Calculated properties

An interstitial carbon atom (C_i) in ordered In0.75Al0.25As (P-43m, No. 215) (an ordered alloy) was studied in DFT-HSE06 (remark: a lower state may be missing; spin-orbit coupling matters here, and is left out; this method missed its lab check), where its transition level above valence band (+1/0) equals 0.78 eV and its transition level below conduction band (+1/0) equals 0.26 eV.
An interstitial titanium atom (Ti_i) in ordered Hf0.5Zr0.5O2 (P-1, No. 2) (an ordered alloy) was studied in G₀W₀@r2SCAN + r2SCAN relaxation energies (remark: a lower state may be missing; less sure for a partly filled d or f shell; an unsure finite-size correction; the host's gap may be too narrow; not converged with the cell's size; not checked against measurements), where its transition level above valence band (+4/+3) equals 2.51 eV.
Within r2SCAN+rVV10 with HSE06 band edges, an interstitial aluminum atom (Al_i) in α-Sb2Te3 (remark: an unsure finite-size correction; a lower state may be missing; spin-orbit coupling matters here, and is left out; a charge may not be stable; this method missed its lab check) is found to have a transition level above valence band (+3/+1) of 0.10 eV and a transition level below conduction band (+3/+1) of 0.33 eV.
A cadmium-on-hafnium substitution (Cd_Hf) in monoclinic HfO2 (net spin 1 μB at charge +1 and 0 μB at charge 0) was studied in DD-r2SCAN (remark: the same atoms are lower as another defect), where its transition level above valence band (+1/0) equals 1.12 eV and its transition level below conduction band (+1/0) equals 5.46 eV.